First-principles data

We ran PBE+D3(BJ) on Sb at a substitutional site in trigonal Te (P3_221) (dopant: Sb, 11.1%) (remark: doubtful) and found that its average distance from the dopant site to its 2 nearest neighbors is 3.058 Å.